- amorphous quaternary In-Ga-Zn-O oxide, In:Ga:Zn = 5:1:3 by atom count: hybrid DFT (HSE06) (remark: a learned potential made the glass; not checked against measurements) mean electron effective mass 0.233 m_e